Simulation summary

formula	symmetry	method	heat of formation [eV per atom]
ordered Ga0.75Al0.25As	P3m1, #156	r2SCAN+rVV10	-0.47